DFT results

Calculations on Ge3As2P in C2/m, no. 12 with r²SCAN + SOC yield a spin splitting of the valence band of 0.00 meV, an α (VB spin splitting) of 0.00 eV Å, a spin-splitting energy ΔE (CB) of 0.00 meV and a conduction-band spin-splitting coefficient α of 0.00 eV Å.